ωB97X-D3(BJ) run on metathesis reaction RhHF₅ + AlH₃ → RhH₂F₄ + AlH₂F in the gas phase (remark: a species has a lower, rearranged form; a species is a high-lying quartet, not what would really form) finished: S(products) − S(reactants) at 298 K and 1 bar = 21.6 J/(mol K), ZPE contribution to the enthalpy of reaction = -9.7 kJ/mol
r²SCAN run on Ni₃Sn₄ [C2/m], Ni3Sn4-type structure, axes b < c < a, β = 105°, in shear on (100) along [010], other stresses relaxed finished: τ_true(γ = 1.4%) = 0.76 GPa, τ_true(γ = 3.5%) = 1.89 GPa, τ_true(γ = 7%) = 3.75 GPa, τ_true(γ = 10.5%) = 5.45 GPa, τ_true(γ = 14%) = 6.94 GPa, τ_true(γ = 17.5%) = 8.16 GPa
binary-encounter-Bethe (BEB) theory on G0W0 levels//ωB97X-D3(BJ) run on gaseous Sn(SiH3)2, name: bis(silyl)tin (remark: not checked against measurements) finished: peak position of the electron-impact ionization cross section = 52 eV
optB86b-vdW on r2SCAN geometries run on TiSi (titanium monosilicide) [Pnma], Alᵢ (remark: not checked against measurements; it pushes an atom of Si off its site) finished: solution energy of Al relative to bulk Al = 4.10 eV